Computed values

Task: estimate the HSE result for β-strontium cyanamide (remark: or more).
Answer: least vertical distance from the electrons' band to the next, near its edge, in HSE06 3 eV